Computed values

Task: estimate the DFT-r2SCAN result for brookite TiO2 (Pbca, no. 61) ((001) plane strained biaxially by -1.5%).
Answer: harmonic average of the effective mass of holes over crystal directions 1.455 m₀, strain energy per atom 5.396 meV atom⁻¹ and average in-plane stress (tensile positive) -5.074 GPa
Experimentally, unstrained TiO2 (anatase, I41/amd) has a hole mass of 0.8 m_e (298 K).

Q: What does r2SCAN0 give for ordered Sr0.25Ca0.75O3 (C2, no. 5)?
A: The photon energy at which the absorption coefficient reaches 10 μm⁻¹ is 6.695 eV, the reflectance R at λ = 589 nm is 6.036 %, the refractive index at 589 nm is 1.651, the imaginary refractive index (589 nm) is 0.000, the refractive index at 193 nm is 1.921 and the imaginary refractive index (193 nm) is 0.082.